First-principles data

Within r2SCAN+rVV10, Ag5Os2Cl12 [P-1, #2] is found to have a Fermi-level density of states g(EF) in the presence of SOC of 0.31 per eV per atom.
Within DFT (r2SCAN), La3Au2Sn2 [C2/m] is found to have an imaginary dielectric function ε2 (interband only) at 3 eV of 11 and an imaginary dielectric function ε2 (interband only) at 5 eV of 9.1.
Within DFT (r2SCAN), Sr3RuN3 [P63/m] is found to have a Ru 4d orbital occupancy per atom of 6.3, an occupied Ru 4d band center relative to the Fermi level of -4.46 eV, a N 2p orbital occupancy per atom of 4.4 and an occupied N 2p band center relative to the Fermi level of -3.94 eV.
TlCrMo2O8 [Pnma, #62] was studied in r2SCAN+U, where its Mo 4d orbital occupancy per atom equals 3.4, its barycentre of the filled part of the Mo 4d band referenced to the valence band edge Ev equals -4.51 eV, its O 2p orbital occupancy per atom equals 4.8 and its barycentre of the filled part of the O 2p band referenced to the valence band edge Ev equals -2.92 eV.
Within r2SCAN+rVV10, Cs2Rb3AgCl6 [C2/m, #12] is found to have a splitting of the top two valence bands of 0.63 eV.
Within r2SCAN+rVV10, Yb2SbI [R-3m] is found to have a formation energy from the elements of -1.4 eV atom⁻¹.
Within DFT (r2SCAN), ScZr2Pt9 [P4/mmm] is found to have an imaginary dielectric function ε2 (interband only) at 3 eV of 32 and an imaginary dielectric function ε2 (interband only) at 5 eV of 9.4.
KSrPS4 [Pnma] was studied in r2SCAN+rVV10, where its electron effective mass equals 1.10 m_0.
GaSAt [P21/c] was studied in r2SCAN+rVV10, where its barycentre of the filled part of the At 6p band referenced to the valence band edge Ev equals -1.60 eV.
Sr4Rh2Ga3 [C2/m] was studied in DFT (r2SCAN), where its Vzz at the Rh nucleus equals -7.70 ×10²¹ V/m² and its ηQ(Rh) equals 0.66.
CaMg3O4 [Cmmm] was studied in DFT (r2SCAN), where its B/G equals 1.38, its speed of longitudinal sound waves equals 9.14 km/s, its transverse sound velocity equals 5.55 km/s, its mean sound velocity vm equals 6.14 km/s, its characteristic Debye temperature Θ equals 835 K and its κ_min equals 2.4 W/(m·K).
Within DFT (r2SCAN), γ-Nb4N3 [I4/mmm, #139] is found to have an average Bader charge of Nb of 1.36 e and an average Bader charge of N of -1.81 e.
Within DFT (r2SCAN), TiPt2Zn3 [C2/m, #12] is found to have a bulk modulus of 166 GPa.
Nb5MnRu10B4 [P4/m, #83] was studied in DFT (r2SCAN), where its volume per atom equals 13 Å3/atom.
La2Mg12Ag5 [R-3m] was studied in DFT (r2SCAN), where its average Bader charge of La equals 1.16 e, its average Bader charge of Mg equals 1.01 e and its average Bader charge of Ag equals -2.88 e.
Within r2SCAN+rVV10, Cs2LiCdBr5 [Cmc21, #36] is found to have a Vzz at the Li nucleus of 0.081 ×10²¹ V/m², a ηQ(Li) of 0.83, a magnitude of the Li quadrupole coupling constant of 0.078 MHz, a highest pure quadrupole resonance frequency of lithium of 0.043 MHz, a Vzz at the Cd nucleus of -7.40 ×10²¹ V/m² and a ηQ(Cd) of 0.58.
Within DFT (r2SCAN), CaCu2Al [P63/mmc, #194] is found to have a shear modulus of elasticity of 34.6 GPa, a Young's modulus E of 87.4 GPa, a Poisson ratio (ν) of 0.26, a density of 4.20 g/cm^3, a bulk modulus under hydrostatic loading of 56.9 GPa and a universal anisotropy of 2.2.
Ca3Mn2O7 [Cmcm, #63] was studied in r2SCAN+U, where its electron effective mass me* along the b direction equals 0.34 m_0 and its electron effective mass along the c axis equals 0.41 m_0.
The 193Ir Mössbauer parameters of Re6IrPd [P-6m2, #187] was studied in DFT (r2SCAN), where its isomer shift (IS) at the Ir site relative to Ir metal equals 0.71 mm/s.
Within DFT (r2SCAN), Y3Au7Ga4 [C2/m, #12] is found to have an average Bader volume of Y of 15.7 Å^3, an average Bader volume of Au of 23.5 Å^3 and an average Bader volume of Ga of 15.1 Å^3.
BaIr2PdGa4 [R-3m, #166] was studied in DFT (r2SCAN), where its width of the hyperbolic region equals 0.00 eV and its mean ε2 over 800–2500 nm (interband only, no Drude term) equals 30.
Cs3TlCe2S6 [C2/m, #12] was studied in hybrid DFT (HSE06), where its theoretical E_gap equals 1.3 eV.
NpB2 (neptunium diboride) [P6/mmm, #191] was studied in DFT (r2SCAN), where its Np 6d partial density of states at the Fermi level per eV per Np atom equals 0.20, its Np 5f partial density of states at the Fermi level per eV per Np atom equals 1.19 and its B 2p partial density of states at the Fermi level per eV per B atom equals 0.15.
Within DFT (r2SCAN), Er5Pt2Bi [I4/mcm, #140] is found to have a shear modulus of elasticity of 24.6 GPa, a Young's modulus E of 66.1 GPa, a Poisson ratio (ν) of 0.35, a density of 11.8 g/cm^3, a bulk modulus under hydrostatic loading of 71.2 GPa and a universal anisotropy of 1.8.